First-principles data

formula, symmetry, case, method, IP [eV]
In4AlAs3Sb2, Cm, "(010) surface, 6.5 Å film", r²SCAN, 5.1